Calculated properties

the aqueous equilibrium [Hf(OH)2(H2O)6]²⁺ + H4SiO4 ⇌ [Hf(H3SiO4)(OH)(H2O)5]²⁺ + 2 H2O, ligand, in any protonation state: silicate by PBE0-D3(BJ)/SMD//B3LYP-D4 with no outer waters (remark: not checked against measurements, and ωB97M-V/SMD's mean absolute error on binding constants is 8.1 log units) -> log10 of the equilibrium constant at 25 °C 6.1
[SnF4(OH)2]2- + HF = [SnF5(OH)]2- + H2O (aqueous) by LC-ωPBE-D3(BJ)/SMD//B3LYP-D4 with no outer waters (remark: not checked against measurements, and ωB97M-V/SMD's mean absolute error on binding constants is 8.1 log units) -> log10 of the equilibrium constant at 25 °C 9.2
aqueous-phase ligand exchange between [CrOF4(H2O)] and HF yielding [CrF5(OH)] + H2O by ωB97M-V/C-PCM//B3LYP-D4 with no outer waters (remark: not checked against measurements, and ωB97M-V/SMD's mean absolute error on binding constants is 8.1 log units) -> log10 of the equilibrium constant at 25 °C -41.0
the aqueous equilibrium [MoO4]²⁻ + C6H5NO2 ⇌ [MoO3(C6H4NO2)(OH)]²⁻, ligand, in any protonation state: picolinate by PBE0-D3(BJ)/SMD//B3LYP-D4 with no outer waters (remark: not checked against measurements, and ωB97M-V/SMD's mean absolute error on binding constants is 8.1 log units) -> log10 of the equilibrium constant at 25 °C -3.6
solution-phase exchange [MoO3(OH)]⁻ + C2H4O2 ⇄ [MoO3(C2H3O2)]⁻ + H2O (solvent: water), ligand, in any protonation state: acetate by r²SCAN-D4/SMD//B3LYP-D4 with no outer waters (remark: not checked against measurements, and ωB97M-V/SMD's mean absolute error on binding constants is 8.1 log units) -> log10 of the equilibrium constant at 25 °C -1.9
aqueous equilibrium [MoO3(H3SiO4)]⁻ + H4SiO4 ⇌ [MoO2(H3SiO4)2(OH)]⁻, ligand, in any protonation state: silicate by DLPNO-CCSD(T)/CBS//B3LYP-D4 plus ωB97M-V/SMD solvation with no outer waters (remark: not checked against measurements, and ωB97M-V/SMD's mean absolute error on binding constants is 8.1 log units) -> log10 of the equilibrium constant at 25 °C -7.2
solution-phase exchange [SiO(OH)3]⁻ + C4H6O5 ⇄ [Si(C4H4O5)(OH)3]⁻ + H2O (solvent: water), ligand, in any protonation state: L-malate by r²SCAN-D4/SMD//B3LYP-D4 with no outer waters (remark: not checked against measurements, and ωB97M-V/SMD's mean absolute error on binding constants is 8.1 log units) -> log10 of the equilibrium constant at 25 °C 9.7
aqueous equilibrium [WO3(OH)]⁻ + C2H2O4 ⇌ [WO2(C2O4)(OH)(H2O)]⁻, ligand, in any protonation state: oxalate by LC-ωPBE-D3(BJ)/SMD//B3LYP-D4 with no outer waters (remark: not checked against measurements, and ωB97M-V/SMD's mean absolute error on binding constants is 8.1 log units) -> log10 of the equilibrium constant at 25 °C 10.6
reaction [Ti(OH)4(H2O)2] + H2NSO3⁻ + H⁺ ⇌ [Ti(H2NSO3)(OH)3(H2O)2] + H2O in aqueous solution, ligand, in any protonation state: sulfamate by ωB97M-V/SMD//B3LYP-D4 with 12 explicit outer waters plus a DLPNO-CCSD(T) correction found without them (remark: not checked against measurements, and ωB97M-V/SMD's mean absolute error on binding constants is 1.8 log units) -> log10 of the equilibrium constant at 25 °C 8.0
the aqueous equilibrium [WO2(H2PO4)(OH)(H2O)2] + H3PO4 ⇌ [WO(H2PO4)2(OH)2(H2O)] + H2O, ligand, in any protonation state: phosphate by r²SCAN-D4/SMD//B3LYP-D4 with no outer waters (remark: not checked against measurements, and ωB97M-V/SMD's mean absolute error on binding constants is 8.1 log units) -> log10 of the equilibrium constant at 25 °C 3.9
the aqueous equilibrium [TaF(OH)4(H2O)] + HF ⇌ [TaF2(OH)3(H2O)] + H2O by ωB97M-V/SMD//B3LYP-D4 with 12 explicit outer waters (remark: not checked against measurements, and ωB97M-V/SMD's mean absolute error on binding constants is 1.8 log units) -> log10 of the equilibrium constant at 25 °C 5.5, standard Gibbs energy of reaction at 25 °C -31.3 kJ/mol
aqueous complexation equilibrium Sb(OH)4⁻ + H⁺ + Cl⁻ = SbCl(OH)3⁻ + H2O by PBE0-D3(BJ)/SMD//B3LYP-D4 with no outer waters and a literature proton hydration energy (remark: not checked against measurements, and ωB97M-V/SMD's mean absolute error on binding constants is 8.1 log units) -> log10 of the equilibrium constant at 25 °C 20.2